Simulation summary

Q: What does r2SCAN meta-GGA give for Mo3Zn2N [P4132, #213]?
A: The elastic constant (C11) is 377 GPa, the elastic constant (C12) is 175 GPa and the elastic constant (C44) is 119 GPa.

Q: What does r²SCAN+rVV10 give for C5H4N6O4 [Pca21]?
A: The electrons per atom (filled shells, C 2p) is 2.4, the band centre from the valence band top (filled shells, C 2p) is -5.10 eV, the electrons per atom (filled shells, H 1s) is 0.6, the band centre from the valence band top (filled shells, H 1s) is -5.04 eV, the electrons per atom (filled shells, O 2p) is 4.2 and the band centre from the valence band top (filled shells, O 2p) is -3.98 eV.